- cubic V3RhN (Pm-3m): r2SCAN E_f -0.8 eV per atom
- Li4Cu3Ge2C6 (P3): r2SCAN E_f -0.1 eV per atom
- rock-salt scandium arsenide: revTPSS E_f -1.5 eV per atom [experimental value: formation enthalpy = -272.7 kJ/mol (NaCl type, 298 K)]
- Pb3W2O9 (C2): r2SCANh E_f -1.9 eV per atom
- WOF4 (I4): r2SCAN+rVV10 E_f -2.8 eV per atom [experimental value: WOF4 (C2/m): formation enthalpy = -1394.4 kJ/mol (298.15 K)]
- hexagonal CuIn4N4 (P-6m2): r2SCAN E_f 0.1 eV per atom
- monoclinic Tl2SiTe3 (P21/c): r2SCAN+rVV10 E_f -0.3 eV per atom
- hexagonal BiN (bismuth nitride) (P63mc): r2SCAN E_f 0.8 eV per atom
- rhombohedral Sb2TeSe2 (R3m): r2SCAN+rVV10 E_f -0.2 eV per atom
- trigonal Ba3Al4O9 (P-31c): r2SCAN E_f -3.1 eV per atom
- tetragonal LiNiPdSb (P4/nmm): PBEsol E_f -0.5 eV per atom
- rhombohedral CuSn2SbTe4 (R3m): r2SCAN E_f -0.2 eV per atom
- CdIn2SnP4 (I-42m): r2SCAN+rVV10 E_f -0.3 eV per atom
- B1 aluminum nitride: HSE06 E_f -1.4 eV per atom [experimental value: AlN (wurtzite, P63mc): formation enthalpy = -318.4 kJ/mol (300 K)]
- Na2PtH4 (I4/mmm): PBE0 E_f -0.5 eV per atom
- tetragonal K2Zn3Sn2Sb6 (I-4): r2SCAN E_f -0.2 eV per atom
- cubic Mg4Pd4GeSb3 (P-43m): r2SCAN+rVV10 E_f -0.6 eV per atom
- cubic KRuO3 (Pm-3m): r2SCAN+U E_f -1.2 eV per atom
- rhombohedral Y4As3 (R-3m): optB86b-vdW E_f -1.4 eV per atom
- RbGeSbO5 (Pna21): r2SCAN E_f -1.8 eV per atom
- rhombohedral Mg3B3C3Bi (R3): r2SCAN E_f -0.1 eV per atom
- rhombohedral SnGeSe2 (R3m): r2SCAN E_f -0.3 eV per atom
- trigonal BeSeO4 (beryllium selenate) (P3121): r2SCAN+rVV10 E_f -1.5 eV per atom [experimental value: BeSeO4 (phase not stated): formation enthalpy = -890.36 kJ/mol (298.15 K)]
- tetragonal HgBe3Te4 (I-42m): r2SCAN+rVV10 E_f -0.4 eV per atom